r2SCAN predicts that HfFe6Al6 (space group Immm) has an average Bader charge of Hf of 1.44 e, an average Bader charge of Fe of -1.32 e and an average Bader charge of Al of 1.08 e.
r2SCAN+rVV10 predicts that C$_{12}$H$_8$O$_2$N$_4$ (space group C2/m) has an average Bader charge of C of 0.38 e, an average Bader charge of H of 0.14 e, an average Bader charge of O of -1.16 e and an average Bader charge of N of -0.84 e.
r2SCAN predicts that HfRh$_6$Ge$_3$P (space group P$\bar{6}$m2) has an average Bader charge of Hf of 1.84 e, an average Bader charge of Rh of -0.41 e, an average Bader charge of Ge of 0.23 e and an average Bader charge of P of -0.07 e.
r2SCAN gives delta-TiH2 (space group Fm-3m) an average Bader charge of Ti of 1.50 e and an average Bader charge of H of -0.75 e.
r2SCAN gives Ag4P3Se4 (space group P-1) an average Bader charge of Ag of 0.29 e, an average Bader charge of P of 0.16 e and an average Bader charge of Se of -0.40 e.
r2SCAN+rVV10 predicts that Y$_2$SbTe (space group R3m) has an average Bader charge of Y of 1.67 e, an average Bader charge of Sb of -1.90 e and an average Bader charge of Te of -1.44 e.
r2SCAN predicts that Ca$_2$Au$_3$Ga$_4$Ge (space group P$\bar{4}$m2) has an average Bader charge of Ca of 1.45 e, an average Bader charge of Au of -1.22 e, an average Bader charge of Ga of 0.28 e and an average Bader charge of Ge of -0.35 e.
r2SCAN+U predicts that Ba$_2$YV$_2$F$_{11}$ (space group P3$_2$) has an average Bader charge of Ba of 1.74 e, an average Bader charge of Y of 2.38 e, an average Bader charge of V of 1.61 e and an average Bader charge of F of -0.83 e.
r2SCAN+rVV10 predicts that KYCuS$_3$ (space group P2$_1$/m) has an average Bader charge of K of 0.83 e, an average Bader charge of Y of 2.01 e, an average Bader charge of Cu of 0.59 e and an average Bader charge of S of -1.14 e.
r2SCAN predicts that polydymite (trinickel tetrasulfide) has an average Bader charge of Ni of 0.68 e and an average Bader charge of S of -0.51 e.
r2SCAN predicts that Pt$_2$AgZn$_6$ (space group C2/m) has an average Bader charge of Pt of -1.04 e, an average Bader charge of Ag of -0.07 e and an average Bader charge of Zn of 0.36 e.
r2SCAN gives K$_5$TlF$_6$ (space group C2/m) an average Bader charge of K of 0.87 e, an average Bader charge of Tl of 0.81 e and an average Bader charge of F of -0.86 e.
r2SCAN predicts that Sr3Zn2Al2 (space group Pbcm) has an average Bader charge of Sr of 1.26 e, an average Bader charge of Zn of -1.04 e and an average Bader charge of Al of -0.84 e.
r2SCAN predicts that Pd$_4$SiAs (space group Pnma) has an average Bader charge of Pd of -0.22 e, an average Bader charge of Si of 0.83 e and an average Bader charge of As of 0.05 e.
r2SCAN+rVV10 gives TlGaZrBr$_6$ (space group P$\bar{3}$1c) an average Bader charge of Tl of 0.73 e, an average Bader charge of Ga of 0.72 e, an average Bader charge of Zr of 2.25 e and an average Bader charge of Br of -0.62 e.
r2SCAN predicts that Ni6Zn5Al (space group P2/m) has an average Bader charge of Ni of -0.47 e, an average Bader charge of Zn of 0.20 e and an average Bader charge of Al of 1.84 e.
r2SCAN gives BaV6S8 (space group R-3) an average Bader charge of Ba of 1.54 e, an average Bader charge of V of 1.29 e and an average Bader charge of S of -1.16 e.
r2SCAN predicts that Li$_2$BeGeSe$_4$ (space group I$\bar{4}$) has an average Bader charge of Li of 0.88 e, an average Bader charge of Be of 1.64 e, an average Bader charge of Ge of 1.06 e and an average Bader charge of Se of -1.12 e.
r2SCAN gives In$_5$GaBi (space group P4/mmm) an average Bader charge of In of 0.10 e, an average Bader charge of Ga of -0.24 e and an average Bader charge of Bi of -0.25 e.
r2SCAN+rVV10 gives Au$_3$Sb$_2$F$_{18}$ (space group P2$_1$/c) an average Bader charge of Au of 1.51 e, an average Bader charge of Sb of 3.40 e and an average Bader charge of F of -0.63 e.
r2SCAN+rVV10 gives Cs$_3$AgPb$_2$Br$_9$ (space group P$\bar{3}$m1) an average Bader charge of Cs of 0.88 e, an average Bader charge of Ag of 0.61 e, an average Bader charge of Pb of 1.19 e and an average Bader charge of Br of -0.63 e.
r2SCAN+U gives Sr$_5$Ca$_3$Mn$_7$TiO$_{24}$ (space group Cm) an average Bader charge of Sr of 1.61 e, an average Bader charge of Ca of 1.63 e, an average Bader charge of Mn of 2.02 e, an average Bader charge of Ti of 2.36 e and an average Bader charge of O of -1.23 e.
r2SCAN predicts that Pd$_3$InAl (space group P2$_1$/m) has an average Bader charge of Pd of -0.84 e, an average Bader charge of In of 0.71 e and an average Bader charge of Al of 1.81 e.
r2SCAN+rVV10 gives Y$_3$AlC$_3$ (space group Pmma) an average Bader charge of Y of 1.72 e, an average Bader charge of Al of -0.34 e and an average Bader charge of C of -1.61 e.